compound	case	theory	remark	result
aqueous-phase scission of the silicon–oxygen bond in Si(OSiH<sub>3</sub>)<sub>2</sub>Cl-OSiH<sub>3</sub> (a molecular model for SiO<sub>2</sub>) by the F⁻ ion	3 additional explicit water molecules, 1 M etchant, associative mechanism	ωB97M-V/C-PCM//B3LYP-D4	this method missed its lab check; a lower path may exist	ΔG‡(25 °C, largest rise from reactants or any earlier minimum) 98.2 kJ/mol; lg(k/s⁻¹) per bond from Eyring theory at 25 °C and c(etchant) = 1 mol/L -4.4
aqueous cleavage of the Si-O bond of Si(OSiH3)2(CH3)-OSiH3 (a cluster model of a low-k organosilicate) by water (helped by F⁻)	3 additional explicit H₂O, etchant at 1 mol L⁻¹, alternative pathway (direct, no adduct) rather than the lowest found	PBE0-D3(BJ)/SMD//B3LYP-D4	this method missed its lab check	ΔG‡(25 °C, largest rise from reactants or any earlier minimum) 117.1 kJ/mol
aqueous Si-N scission with the HF/H<sub>3</sub>O⁺ pair as the etchant (Si(OH)<sub>3</sub>-NHCH<sub>3</sub> cluster for SiCN)	with 3 extra water molecules treated explicitly, 1 mol L⁻¹ preassembled etchant, via an associative pathway	ωB97M-V/C-PCM//B3LYP-D4	this method missed its lab check; ωB97M-V's Si-N barriers are far below those from measured etch rates	ΔG‡(25 °C, largest rise from reactants or any earlier minimum) 30.4 kJ/mol; log10 of the per-bond transition state theory rate in s⁻¹ at 25 °C with 1 M preformed etchant complex 7.5
reaction of H<sub>3</sub>O⁺(aq) with the low-k SiOCH model cluster Si(OSiH<sub>3</sub>)<sub>2</sub>(CH<sub>3</sub>)-OSiH<sub>3</sub> that hydrolyzes the Si–O bond	3 additional explicit water molecules, 1 M etchant, associative mechanism	ωB97M-V/C-PCM//B3LYP-D4	this method missed its lab check; probably too high, as the hydronium must stay beside the bond	ΔG‡(25 °C, largest rise from reactants or any earlier minimum) 99.9 kJ/mol; lg(k/s⁻¹) per bond from Eyring theory at 25 °C and c(etchant) = 1 mol/L -4.7